The (001) surface of Mg2Pd2Al (I4/mmm) (sites: 2) was studied in the study of adsorption in the RPA (on RPBE's orbitals and structures), where its energy of H on one atom less that at its best other site, in the RPA equals 0.25 eV and its energy of CO on one atom less that at its best other site, in the RPA equals -0.28 eV.

Within the study of adsorption in the RPA (on RPBE's orbitals and structures), Mg₃HfPd₄Cd₂ (100) (No. 12) (sites: 2) is found to have an energy of H on one atom less that at its best other site, in the RPA of 0.40 eV.